Computed values

Calculations on TaOs3 (Pm-3m) with PBEsol yield a N(E) within ~0.2 eV of EF of 1.000 states/eV per atom, an average vF of 4.887 10⁵ m/s, a direction-averaged ωp of 7.879 eV and a ρ × λ (directional average) of 5.195 10⁻¹⁶ Ω m².
With r2SCAN+D3(BJ), we obtain for Pd4CuGaP (P4/mmm, #123) a N(E) within ~0.2 eV of EF of 0.426 states/eV per atom.
With MACE-MPA-0 (machine-learned potential), we obtain for ScNi4Cu (F-43m, #216) a min. optical phonon freq. at Γ (imag. as negative) of 107.2 1/cm.
With MACE-MPA-0 (machine-learned potential), we obtain for Fe3GaZn2 (P6/mmm) (remark: not the ground state) an enthalpy of formation of 0.06 eV per atom.
Calculations on Li2CdSiSe2STe (Cm) (+2.4% biaxial strain in the (001) plane) with r²SCAN yield a mean atomic volume of 24.9 Å³ per atom.
With PBEsol, we obtain for BSbO4 (F-43m) a longitudinal sound velocity vl (polycrystalline) of 7.277 km s⁻¹, a transverse acoustic velocity vT in polycrystalline form of 2.743 km s⁻¹ and a Debye temperature ΘD from the average sound velocity of 350.7 K.
Calculations on IrIn2 (P-62m) with PET-MAD-S 1.6 (machine-learned potential) yield an enthalpy of formation of -0.18 eV per atom.
With PBEsol, we obtain for LiAgZn2 (Fm-3m, #225) an electron-phonon resistivity at 300 K of 6.8 micro-ohm cm.
With EAM (force field), we obtain for Mo2W5 (R-3m) (remark: without LO-TO splitting) an ω_max(Γ) of 243 1/cm.
Calculations on GeSe2O6 (P21/c, #14) (-1% biaxial strain in the (100) plane) with PBEsol yield a min. optical phonon freq. at Γ (imag. as negative) of 78.56 1/cm, a relative permittivity εr (electronic contribution, averaged over directions) of 3.718 and a long-wavelength refractive index n∞ averaged over polarisation directions of 1.928.
Calculations on Ti2TaMo3 (P3m1) with EAM (force field) (remark: without LO-TO splitting) yield an ω_max(Γ) of 314 1/cm.
With HSE06, we obtain for MgCd2ZnSe4 (R3m, #160) a calculated energy gap of 1.88 eV.
Calculations on AgRbBi2S4 (C2) with TASK yield an electron band mass of 0.43 m_e.
With GAM, we obtain for CsI2 (C2/m) (+6.75% shear strain between [010] and [100]) a relative permittivity εr (electronic contribution, averaged over directions) of 4.298 and a long-wavelength refractive index n∞ averaged over polarisation directions of 2.073.
Calculations on Fe7Co (Im-3m, #229) with SevenNet-0 (machine-learned potential) yield an enthalpy of formation of -0.10 eV per atom.
With r2SCAN-L, we obtain for MoS3 (Imma, #74) (-2% biaxial strain in the (001) plane) a calculated energy gap of 0.00 eV.